DFT results

ML CuInP2S6 (CuInP2S6 prototype), initially polar structure relaxed under +1% biaxial strain, P pointing up
functional: r2SCAN+rVV10
remark: not checked against measurements
distance from 6-fold coordinated indium to the nearest sulfur atom: 2.59 Å
longest In–S contact around In in 6-fold coordination: 2.75 Å
Cu-S distance (Cu with 3 neighbors): 2.23 Å